formula & space group & case & theory & remark & result \\
\hline
Ti5Al2 & C2/m & - & PBEsol & - & average DOS within approximately ±0.2 eV of the Fermi level 1.043 states/eV per atom; Hill-averaged shear modulus G$_H$ 62.08 GPa; E$_{VRH}$ 158.5 GPa; Poisson's ratio from the Hill-averaged bulk and shear moduli 0.277; polycrystalline longitudinal sound velocity 6.833 km/s; polycrystalline transverse sound velocity 3.796 km/s \\
SrAu$_5$ & F$\bar{4}$3m & - & mBEEF & - & formation enthalpy -0.50 eV per atom \\
Zn2SCl2 & P-3m1 & - & optB88-vdW & - & minimum optical phonon frequency ω$_{min}$ at the Γ point (imaginary modes negative) 45.08 1/cm \\
Cd$_2$Zn$_2$S$_3$Te & Amm2 & 4 GPa & PBEsol & - & calculated electronic band gap 0.21 eV \\
CsInBr$_3$ & Imm2 & (001)-plane biaxial strain: -1.5% & r2SCAN & - & average volume per atom 44.0 A^3/atom \\
Na$_8$SF$_6$ & R$\bar{3}$ & - & AK13 & - & m$_e$* 0.65 m₀ \\
ordered Cd$_{0.625}$Hg$_{0.375}$S & P3m1 & (0001)-plane biaxial strain: -3% & Stillinger-Weber (force field) & - & average volume per atom 23.9 A^3/atom \\
MnNiGa & I4mm & - & r2SCAN & doubtful & Hill-averaged shear modulus G$_H$ 47.23 GPa; E$_{VRH}$ 125.6 GPa; single-crystal elastic constant C11 190.5 GPa; single-crystal elastic constant C12 73.23 GPa; single-crystal elastic constant C13 114.7 GPa; single-crystal elastic constant C33 126.8 GPa \\
TiAuAl & I4mm & - & PBEsol & - & formation enthalpy -0.47 eV per atom \\
CaInAlCl4F2 & C2 & - & optPBE-vdW & - & m$_e$* 1.45 m₀ \\
Li$_4$Sr$_3$SnSiN$_6$ & Cm & - & r2SCAN & - & minimum optical phonon frequency ω$_{min}$ at the Γ point (imaginary modes negative) 54.49 1/cm; average high-frequency dielectric constant 5.040; long-wavelength refractive index n$_∞$ averaged over polarisation directions 2.245 \\
Mg$_4$PdAl & I422 & - & HSE06 & - & minimum optical phonon frequency ω$_{min}$ at the Γ point (imaginary modes negative) 113.2 1/cm \\
KY2NbO6 & C2/m & - & WC & doubtful: it includes the strain energy of another functional's geometry & formation enthalpy -3.09 eV per atom \\
SrLaPt$_2$Sb$_2$ & P$\bar{3}$m1 & - & AM05 & - & average DOS within approximately ±0.2 eV of the Fermi level 0.484 states/eV per atom \\
CuScCl$_4$ & I$\bar{4}$ & - & r2SCAN & - & cell parameter a 5.512 Å; c 10.57 Å; theoretical density 2.588 g/cm³; avg. NN distance r$_{NN}$ 2.314 Å; Sc–neighbour distance averaged over the 4 closest atoms 2.359 Å \\
RbAuH$_3$ & I4/mmm & - & PBEsol & - & average volume per atom 15.1 A^3/atom \\